1. Sr8AuP5 (I-4), Se substituting for P (site 2 of 2), 1 in 10: r²SCAN total spin moment per cell 1 μ_B, largest atomic spin magnetic moment 0.132 μ_B
2. KBH4 (P42/nmc), Sn substituting for B, 1 in 8: GGA-PBEsol total spin moment per cell 1 μ_B, largest atomic spin magnetic moment 0.035 μ_B
3. orthorhombic SiO₂ (Pnnm), oxygen-site nitrogen (site 1 of 3), 3.12% N: optB88-vdW total spin moment per cell 1 μ_B, largest atomic spin magnetic moment 0.825 μ_B
4. Sr3VSi2O8 (P-3m1), As substituting for Si, 1 in 6: BEEF-vdW total spin moment per cell 8 μ_B, largest atomic spin magnetic moment 2.387 μ_B
5. orthorhombic Fr₄AuCl₃ (Cmmm), neutral interstitial gold, 32-atom cell: r²SCAN+rVV10 total spin moment per cell 1 μ_B, largest atomic spin magnetic moment 0.137 μ_B
6. rhombohedral AuCuF₆ (R3̄), gold-site zinc, 1 in 4: LAK (remark: doubtful: a missing or small moment may come from starting with too little spin, or none) total spin moment per cell 0.001 μ_B, largest atomic spin magnetic moment 0.001 μ_B
7. trigonal Co₂In₃ (P3̄m1), cobalt-site zinc, 1 in 12: GGA-PBEsol (remark: doubtful) total spin moment per cell 2.191 μ_B
8. WMoSeTe3 (P-6m2), V substituting for W (next to 6 Te), 1 in 6: vdW-DF-cx (remark: doubtful: the moment doesn't fit the electron count, so bands are partly filled on this k-mesh) total spin moment per cell 0.618 μ_B, largest atomic spin magnetic moment 0.369 μ_B
9. stannite-type Cu₂HgSnSe₄, tin-site tantalum, 1 in 4: r²SCAN (remark: doubtful) total spin moment per cell 0.481 μ_B, largest atomic spin magnetic moment 0.216 μ_B
10. In2Al5P2As5 (Cm), neutral As vacancy (site 4 of 5), 42-atom cell: GGA-PBEsol (remark: doubtful) total spin moment per cell 0.500 μ_B, largest atomic spin magnetic moment 0.051 μ_B
11. monoclinic Tl₂PdHgCl₆ (C2/m), thallium-site lead, 1 in 6: r²SCAN total spin moment per cell 0.998 μ_B, largest atomic spin magnetic moment 0.319 μ_B
12. ilmenite-type LiNbO₃ (R3̄), lithium-site iron, 1 in 8: mBEEF total spin moment per cell 3 μ_B, largest atomic spin magnetic moment 3.522 μ_B